{"compound": "Pt₆Ni₂Al", "system": "(001) surface slab, ≈8-Å-thick layer with the outermost Pt substituted by Rh, indices in the ordered crystal's lattice basis", "method": "r²SCAN", "density of electronic states g(E) within roughly 0.2 eV on either side of the Fermi level [states/eV per atom]": 1.484}
{"compound": "orthorhombic Ti₆WIr₅", "space_group": "Cmmm", "system": "(010) surface, t_film = 6.4 Å", "method": "r²SCAN", "density of electronic states g(E) within roughly 0.2 eV on either side of the Fermi level [states/eV per atom]": 0.772}